EuGeBr4 (space group C2) / r2SCAN+rVV10 / average Eu Bader charge: 1.53 e / average Ge Bader charge: 0.99 e / average Br Bader charge: -0.63 e
Ba3Sr6Pt (space group R-3m) / r2SCAN meta-GGA / average Ba Bader charge: 0.07 e / average Sr Bader charge: 0.48 e / average Pt Bader charge: -3.10 e
Mg5Au (space group Cmmm) / r2SCAN meta-GGA / average Mg Bader charge: 1.00 e / average Au Bader charge: -4.67 e
KNaAgF6 (space group C2) / r2SCAN meta-GGA / average K Bader charge: 0.92 e / average Na Bader charge: 0.91 e / average Ag Bader charge: 1.79 e / average F Bader charge: -0.60 e